First-principles data

At the r²SCAN+D3(BJ)-ATM level, C7H4BrNS (P2_1) shows a formation enthalpy of 0.0 eV/atom.
According to DFT (LDA), In4Se3S2 (C2/m) (remark: doubtful: it includes the strain energy of another functional's geometry) has a formation enthalpy of -0.5 eV/atom.
At the DFT-HSE06 level, MgMn2NbO6 (P1) shows a formation enthalpy of -2.4 eV/atom.
According to DFT (LDA), Ti4MoRh3 (P4/mmm) (remark: doubtful: it includes the strain energy of another functional's geometry) has a formation enthalpy of -0.6 eV/atom.